compound	symmetry	theory	volume per atom [A^3/atom]
cubic Eu3 Ir4 Pb4	I4̄3m, #217	PBE+U	26